Simulation summary

r²SCAN+D3(BJ) predicts that Se_i^× in WVS3Se [No. 156] (calculated in a cell of 36 atoms) has a greatest distance moved by any host atom of 0.776 angstrom.